DFT results

Mg2HfZrN4 (P2/m) | DFT-r2SCAN | shortest distance from Zr to its first shell of neighbours: 2.215 Å | longest distance from Zr to its first shell of neighbours: 2.219 Å
ordered Hf0.25Zr0.25Ti0.5NiGe (Pm, #6) | DFT-HSE06 | shortest distance from Zr to its first shell of neighbours: 2.500 Å | longest distance from Zr to its first shell of neighbours: 2.534 Å